When monoclinic Li2PtSe2 (space group C2/m) is calculated with r²SCAN+rVV10, the formation energy per atom is -1.0 eV/atom. When tetragonal Pd5InSe (space group P4/mmm) is calculated with r²SCAN, the formation energy per atom is -0.4 eV/atom. When monoclinic Na2LaIO6 (space group P2_1) is calculated with PBE, the formation energy per atom is -1.7 eV/atom. We ran r²SCAN on tetragonal magnesium cobalt hydride (space group I4/mmm) and found that its formation energy per atom is -0.3 eV/atom. In experiments on Mg2CoH5 (P4/nmm), the formation enthalpy is -215 kJ/mol.